Simulation summary

Calculations on MgTlF3 (Pm-3m) (at 4 GPa) with HSE06+BSE yield a refractive index at λ = 589 nm from the Bethe–Salpeter equation of 2.019. With DFT (PBEsol), we obtain for Sc5Co4Pt (P4/mmm, #123) a magnetization M of 0.12 μ_B/atom. Calculations on Ti4IrCu (P4/mmm, #123) with r2SCAN meta-GGA yield a ΔH_f of -0.44 eV/atom. With DFT (PBEsol), we obtain for ZrSnO4 (I-4m2, #119) (+0.8% biaxial strain in the (001) plane) (remark: without LO-TO splitting) an ω_max(Γ) of 675 cm⁻¹.